Computed values

According to r²SCAN+D3(BJ), wurtzite cuprous chloride (No. 186) (uniaxial [1-100] strain of -1.6%) has a directional harmonic mean hole mass ⟨1/m_h*⟩⁻¹ of 1.090 m₀, a strain energy of 0.369 meV/atom and a σ_uniaxial (tensile > 0) of -0.394 GPa. Measurements on unstrained CuCl (F-43m) find a hole mass of 2 m_e. According to PBEsol, YLuSi2O7 (C2) has a low-frequency dielectric constant of 9.0. According to RPBE, Pd3PtGe2V2 (Pm) has a magnetic moment of 0.31 μB/atom. At the PBEsol level, SnSiC2 (No. 156) (P3m1 configuration, 38% heteroatomic pairs) shows a calculated band gap of 1.00 eV.